Simulation summary

Nb2O7Tl4 [P-3m1] / G0W0 from r2SCAN (with r2SCAN's spin-orbit coupling added) / calculated smallest direct gap from G0W0 with spin-orbit coupling: 4.29 eV / calculated energy difference between the lowest direct and fundamental quasiparticle gaps (G₀W₀ including spin–orbit coupling): 0.42 eV
CsIO3 [I-43m] / G0W0 from r2SCAN (with r2SCAN's spin-orbit coupling added) / calculated smallest direct gap from G0W0 with spin-orbit coupling: 5.11 eV / calculated energy difference between the lowest direct and fundamental quasiparticle gaps (G₀W₀ including spin–orbit coupling): 0.00 eV
PbCl2-type BaF2 / G0W0 from r2SCAN (with r2SCAN's spin-orbit coupling added) / calculated smallest direct gap from G0W0 with spin-orbit coupling: 11.00 eV / calculated energy difference between the lowest direct and fundamental quasiparticle gaps (G₀W₀ including spin–orbit coupling): 0.00 eV
BaCN2 [I4/mcm] / G0W0 from r2SCAN (with r2SCAN's spin-orbit coupling added) / calculated smallest direct gap from G0W0 with spin-orbit coupling: 4.83 eV / calculated energy difference between the lowest direct and fundamental quasiparticle gaps (G₀W₀ including spin–orbit coupling): 0.15 eV